First-principles data

Q: What does r2SCAN+rVV10 give for a free-standing (001) film of 4 cation layers cut from tetragonal (P42/nmc) HfO2 (indexed on a 3.6 × 3.6 × 5.2 Å cell, with 2 H2O taken up on each face per 25 Å² cell) (remark: not checked against measurements; the film left that phase as it relaxed, and what it became depends on the search; sensitive to the arrangement of H; the k-mesh can miss a band edge)?
A: The ionisation energy (mean of both faces) is 6.37 eV, the electron affinity (mean of both faces) is 1.24 eV and the computed band gap (counting any surface states) is 5.13 eV.

Q: What does r2SCAN+rVV10 give for a Pbcn ZrO2 (011) slab in vacuum (3 cation layers) (indexed on a 5.0 × 5.6 × 5.2 Å cell, bare) (remark: not checked against measurements; the Pbcn crystal isn't quite a minimum; the film left that phase as it relaxed, and what it became depends on the search; the k-mesh can miss a band edge)?
A: The ionisation energy (mean of both faces) is 7.62 eV, the electron affinity (mean of both faces) is 3.42 eV and the computed band gap (counting any surface states) is 4.20 eV.

Q: What does HSE06 on r2SCAN+rVV10 geometries give for a free-standing (112) film of 3 cation layers cut from tetragonal (P42/nmc) Hf0.5Zr0.5O2 (indexed on a 3.6 × 3.6 × 5.2 Å cell, Hf and Zr in alternate planes, bare, held to its symmetry) (remark: this method missed its lab check; keeps its phase only while its symmetry is held; the k-mesh can miss a band edge)?
A: The ionisation energy (from the bulk band edge, mean of both faces) is 7.24 eV.